{"formula": "ilmenite-type NaNbO3", "sg": "R-3", "case": "F on O's site", "xc": "r2SCAN, against HSE06's band edges", "donor transition level of the dopant below the conduction-band minimum [eV]": 1.43, "trap depth of the deepest defect level, relative to the nearest band edge [eV]": 1.43}